Calculated properties

LaCoNi intermetallic in P-6m2; r2SCAN; free-carrier plasma frequency 1.45 eV; Fermi velocity vF (rms) 3.62 ×10⁵ m/s; product of electrical resistivity ρ and carrier mean free path λ 89.3 ×10⁻¹⁶ Ω m²; plasma frequency along the direction where it is lowest 1.17 eV; maximum plasma frequency 1.58 eV; ρλ product along the best axis 78.1 ×10⁻¹⁶ Ω m²
Ta6V5Ru intermetallic in Immm; r2SCAN; μ_0M_s 0.017 T; spin polarization P at the Fermi energy -10 %
Sr2FeAsO6 in Fm-3m; r2SCAN+U; spacing between the uppermost valence band and the next one of like spin 0.02 eV
Ta3VIr4 intermetallic in P2/m; r2SCAN; DOS at EF 0.62 per eV per atom
Ta2FeNi9 in P4/mmm; r2SCAN; magnetic moment at the Fe site 3.28 μ_B
titanium cobalt arsenide Ti2CoAs in P21/m; r2SCAN; C11 287 GPa; C12 103 GPa; C13 86.4 GPa; C22 234 GPa; C23 117 GPa; C33 205 GPa
bismuth chloride BiCl3 in Pnma; r2SCAN+rVV10; average Bader volume of Bi 20.5 Å^3; average Bader volume of Cl 27.8 Å^3
SrPd3AgAu in P-6m2; r2SCAN; mean net atomic charge of Sr from Bader analysis 1.47 e; mean net atomic charge of Pd from Bader analysis -0.30 e; mean net atomic charge of Ag from Bader analysis -0.08 e; mean net atomic charge of Au from Bader analysis -0.49 e